First-principles data

Task: estimate the HSE06 result for the Se(Si)-Zn(Si) complex in diamond cubic Si (lowest formation energy configuration for each q).
Answer: (+/0) charge transition level above the VBM 0.04 eV, shift per unit pressure of the (+1/0) defect level measured from the valence band edge, ET − EV -6 meV/GPa and d[EC − ε(+1/0)]/dP -11 meV/GPa

Q: What does G₀W₀@r2SCAN + r2SCAN relaxation energies give for the point defect Hf(Ga) in ordered Ga0.875Al0.125As (F-43m, no. 216) (ordered alloy, 24g Wyckoff site, 4-fold As coordination, average bond length 2.46 Å) (remark: spin-orbit coupling matters here, and is left out; less sure for a partly filled d or f shell; not converged with the cell's size; not checked against measurements)?
A: The (+/0) charge transition level above the VBM is 1.46 eV.

Task: estimate the HSE06 result for the point defect In(Ti) in rutile TiO2 (remark: the host's gap is unsure; set by a bond between the host's own atoms, which hardly bind the guest; not checked against measurements).
Answer: (+/-) charge transition level above the VBM 0.50 eV and (+/-) charge transition level below the CBM 2.92 eV

Task: estimate the DD-PBE0 result for O at an interstitial site in amorphous In-Ga oxide (In:Ga = 3:1 at. ratio) (at a site where it rests at charge 0 as a peroxide ion, with O bonded to In at 2.16 Å, In at 2.25 Å, In at 2.45 Å, and O bonded to Ga at 2.01 Å, In at 2.10 Å) (remark: a learned potential made the glass; not checked against measurements, and a related check on crystals missed; a single hole may be bound too weakly; one site in one model; a lower form of another sort isn't counted).
Answer: (-/2-) charge transition level above the VBM 1.24 eV

Task: estimate the r2SCAN with HSE06 band edges result for the point defect Mn(Ge) in hexagonal GeO2 (remark: less sure for a partly filled d or f shell; the host's gap may be too narrow; this method missed its lab check).
Answer: (+/0) charge transition level above the VBM 2.47 eV, (+/0) charge transition level below the CBM 3.02 eV, (0/-) charge transition level above the VBM 3.99 eV and (0/-) charge transition level below the CBM 1.50 eV

Task: estimate the DD-r2SCAN result for the N(O)-N(O) complex in bixbyite Sc2O3 (lowest formation energy configuration for each q) (remark: not checked against measurements).
Answer: (3+/2+) charge transition level above the VBM 2.08 eV, shift per unit pressure of the (+3/+2) defect level measured from the valence band edge, ET − EV -32 meV/GPa and d[EC − ε(+3/+2)]/dP 40 meV/GPa

Task: estimate the HSE06 result for the point defect Br(S) in ordered GeSe0.25S0.75 (P-1, no. 2) (ordered compound, not a random alloy, Wyckoff site 2i, 3 × Ge at d_avg = 2.44 Å) (remark: this method missed its lab check).
Answer: (+/-) charge transition level above the VBM 1.44 eV and (+/-) charge transition level below the CBM 0.20 eV

Q: What does DD-r2SCAN give for the B(Si)-K(i) complex in α-quartz SiO2 (lowest formation energy configuration for each q) (remark: not checked against measurements)?
A: The (+/0) charge transition level above the VBM is 3.22 eV.

Q: What does r2SCAN give for the N(O)-H(i) complex in theta-Al2O3 (lowest formation energy configuration for each q) (remark: the pair may not be bound; its two charges lie on unlike sites or axes; one charge would lose its carrier to a band; not checked against measurements)?
A: The (2+/0) charge transition level above the VBM is -0.15 eV, the shift per unit pressure of the (+2/0) defect level measured from the valence band edge, ET − EV is -9 meV/GPa and the d[EC − ε(+2/0)]/dP is 54 meV/GPa.

Task: estimate the DD-RSH-CAM result for the point defect Sb(Mg) in normal spinel MgAl2O4 (remark: the host's gap may be too wide).
Answer: (3+/2+) charge transition level above the VBM 4.00 eV, (3+/2+) charge transition level below the CBM 5.24 eV, (2+/+) charge transition level above the VBM 4.33 eV, (2+/+) charge transition level below the CBM 4.91 eV, (+/0) charge transition level above the VBM 6.69 eV and (+/0) charge transition level below the CBM 2.55 eV

Task: estimate the HSE06 result for the point defect As(O) in monoclinic ZrO2 (P21/c, no. 14) (O site with 3 Zr ligands, mean bond length 2.09 Å, net spin moment 1 μB when the charge is +2 and 0 μB when it is +1) (remark: it has rearranged away from the named sites; one charge is never the lowest (negative U)).
Answer: (2+/+) charge transition level above the VBM 2.75 eV and (2+/+) charge transition level below the CBM 2.54 eV

Q: What does r2SCAN give for the Mg(Ga)-V(Ga) complex in alpha-GaN (total spin moment of 3 μB in the -1 charge state and 2 μB in the -2 charge state) (remark: the spin is unsure; the pair isn't bound at some charges; this method missed its lab check)?
A: The (-/2-) charge transition level above the VBM is 1.24 eV and the (-/2-) charge transition level below the CBM is 1.12 eV.

Task: estimate the r2SCAN result for the W(Hf)-V(O) complex in monoclinic HfO2 (O site type: 3 × Hf at mean 2.08 Å, spin polarization 2 μB at q = 0 and 3 μB at q = -1, metastable minimum used for q = 0) (remark: this method missed its lab check).
Answer: (0/-) charge transition level above the VBM 3.55 eV and (0/-) charge transition level below the CBM 1.04 eV

Task: estimate the G₀W₀@r2SCAN + r2SCAN relaxation energies result for a vanadium-for-aluminum substitution in ordered Sc0.125Al0.875N (Cm, no. 8) (ordered compound, not a random alloy, Wyckoff site 2a, 4 × N at d_avg = 1.91 Å) (remark: less sure for a partly filled d or f shell; the host's gap may be too narrow; not converged with the cell's size; not checked against measurements).
Answer: (2+/+) charge transition level above the VBM 1.92 eV

Task: estimate the DD-r2SCAN result for the P(Si)-Y(Zr) complex in zircon (ZrSiO4) (lowest formation energy configuration for each q) (remark: the pair may not be bound; its two charges lie on unlike sites or axes; not checked against measurements).
Answer: (0/2-) charge transition level above the VBM 6.77 eV, shift per unit pressure of the (0/-2) defect level measured from the valence band edge, ET − EV 23 meV/GPa and d[EC − ε(0/-2)]/dP 4 meV/GPa

Q: What does HSE06 give for a pair of adjacent Se vacancies in the same atomic plane of a freestanding 2H-MoSe2 monolayer (remark: such values missed their lab check)?
A: The (+/0) charge transition level above the VBM is -0.23 eV.

Task: estimate the r2SCAN with HSE06 band edges result for the point defect Ti(Al) in ordered In0.25Al0.75As (P-43m, no. 215) (ordered alloy) (remark: less sure for a partly filled d or f shell; this method missed its lab check).
Answer: (+/0) charge transition level above the VBM 0.86 eV, (+/0) charge transition level below the CBM 1.29 eV, (0/-) charge transition level above the VBM 1.69 eV and (0/-) charge transition level below the CBM 0.46 eV

Task: estimate the r2SCAN+rVV10 + SOC result for a single Ti atom adsorbed on a free-standing 2H-WSe2 monolayer at +4% biaxial strain (remark: such values missed their lab check).
Answer: (2+/+) charge transition level above the VBM -0.36 eV, (2+/+) charge transition level below the CBM 1.32 eV and position of the +2/+1 defect transition level relative to E_vac -5.62 eV

Q: What does HSE06 give for Re on Al's site in InAl7N8 (Cm) (an ordered alloy, on the 4b site with 4 N neighbours at a mean 1.90 Å) (remark: spin-orbit coupling matters here, and is left out; less sure for a partly filled d or f shell; the host's gap may be too narrow)?
A: The (3+/2+) charge transition level above the VBM is 0.66 eV, the (3+/2+) charge transition level below the CBM is 3.88 eV, the (2+/+) charge transition level above the VBM is 2.21 eV, the (2+/+) charge transition level below the CBM is 2.33 eV, the (+/0) charge transition level above the VBM is 3.13 eV and the (+/0) charge transition level below the CBM is 1.41 eV.

Task: estimate the HSE06 result for interstitial P in Al8SbAs7 (F-43m) (an ordered alloy) (remark: a lower state may be missing; the guest may have taken a host atom's site; a charge may not be stable; this method missed its lab check).
Answer: (3+/+) charge transition level above the VBM 0.03 eV and (3+/+) charge transition level below the CBM 1.63 eV

Q: What does G₀W₀@r2SCAN + r2SCAN+rVV10 relaxation energies give for the point defect Si(i) in ordered Mg0.5Zn0.5Se (P-4m2, no. 115) (ordered alloy) (remark: a lower state may be missing; a charge may not be stable; the host's gap may be too narrow; not converged with the cell's size; not checked against measurements)?
A: The (2+/+) charge transition level above the VBM is 1.80 eV, the (+/0) charge transition level above the VBM is 1.89 eV and the (0/2-) charge transition level above the VBM is 3.27 eV.

Task: estimate the DD-r2SCAN result for Si on Hf's site next to Ta on Hf's site in HfZrO4 (Pc) (an ordered alloy, in its lowest form at each charge) (remark: its two charges lie on unlike sites or axes; not checked against measurements).
Answer: (+/-) charge transition level above the VBM 5.30 eV, shift per unit pressure of the (+1/-1) defect level measured from the valence band edge, ET − EV 15 meV/GPa and d[EC − ε(+1/-1)]/dP -1 meV/GPa

Task: estimate the DD-r2SCAN result for Hf on Al's site next to Y on Al's site in wurtzite AlN (P63mc) (in its lowest form at each charge) (remark: its two charges lie on unlike sites or axes; not checked against measurements).
Answer: (0/-) charge transition level above the VBM 5.70 eV, shift per unit pressure of the (0/-1) defect level measured from the valence band edge, ET − EV 4 meV/GPa and d[EC − ε(0/-1)]/dP 40 meV/GPa

Q: What does r2SCAN give for Ni on Zn's site in zinc-blende ZnS (F-43m) (net spin 2 μB at charge 0 and 1 μB at charge -1) (remark: this method missed its lab check)?
A: The (0/-) charge transition level above the VBM is 1.85 eV and the (0/-) charge transition level below the CBM is 0.86 eV.
Experiment gives ZnS (phase not stated) a defect level above the valence band of 2.48 eV (for Ni, single acceptor (0/-)).

Task: estimate the r2SCAN result for the S(C)-C(i) complex in C (Fd-3m, no. 227) (lowest formation energy configuration for each q) (remark: one charge would lose its carrier to a band).
Answer: (2+/+) charge transition level above the VBM -0.01 eV, shift per unit pressure of the (+2/+1) defect level measured from the valence band edge, ET − EV 0 meV/GPa and d[EC − ε(+2/+1)]/dP 5 meV/GPa

Task: estimate the HISS result for the point defect Re(Ti) in tetragonal SrTiO3 (total spin moment of 2 μB in the +1 charge state and 3 μB in the 0 charge state) (remark: depends on the cell's size; may include a distortion of the host itself; this method missed its lab check).
Answer: (+/0) charge transition level above the VBM 2.84 eV and (+/0) charge transition level below the CBM 1.22 eV

Task: estimate the HSE06 result for the Si(N)-Ti(Si) complex in beta-Si3N4 (P63/m, no. 176) (lowest formation energy configuration for each q) (remark: not checked against measurements).
Answer: (+/0) charge transition level above the VBM 2.55 eV, shift per unit pressure of the (+1/0) defect level measured from the valence band edge, ET − EV -81 meV/GPa and d[EC − ε(+1/0)]/dP 95 meV/GPa

Q: What does G₀W₀@r2SCAN + r2SCAN relaxation energies give for the point defect Ir(Be) in α-BeO (remark: spin-orbit coupling matters here, and is left out; less sure for a partly filled d or f shell; an unsure finite-size correction; the host's gap may be too narrow; not converged with the cell's size; not checked against measurements)?
A: The (3+/2+) charge transition level above the VBM is 1.56 eV, the (2-/3-) charge transition level above the VBM is 8.34 eV and the (3-/5-) charge transition level above the VBM is 9.62 eV.

Q: What does G₀W₀@r2SCAN + r2SCAN relaxation energies give for Rh on In's site in InAl3P4 (P-43m) (an ordered alloy) (remark: less sure for a partly filled d or f shell; the host's gap may be too narrow; not converged with the cell's size; not checked against measurements)?
A: The (2+/+) charge transition level above the VBM is 0.33 eV.

Q: What does rev-vdW-DF2 give for H_ad–Cr_Mo complex, free-standing 2H-phase MoTe2 single layer (remark: the same atoms are lower as another defect; its spin or shape changed in this method; such values missed their lab check)?
A: The (+/0) charge transition level above the VBM is 0.33 eV, the (+/0) charge transition level below the CBM is 0.78 eV, the position of the +1/0 defect transition level relative to E_vac is -4.75 eV, the (0/-) charge transition level above the VBM is 1.01 eV, the (0/-) charge transition level below the CBM is 0.10 eV and the position of the 0/-1 defect transition level relative to E_vac is -4.07 eV.

Task: estimate the DD-r2SCAN result for the point defect H(i) in cubic BAs (net spin moment: 1 μB for charge 0, 0 μB for charge -1, metastable defect configuration for charge -1).
Answer: (0/-) charge transition level above the VBM 1.55 eV and (0/-) charge transition level below the CBM 0.34 eV

Q: What does DD-PBE0 on r2SCAN geometries give for zirconium interstitial in amorphous HfO2 (average of the lowest-energy sites of the cells) (remark: not checked against measurements; a learned potential made the glass; charge or spin leaves the guest in some cells; a charge between them is left out, as it didn't stay on the guest)?
A: The (3+/+) charge transition level above the VBM is 4.45 eV.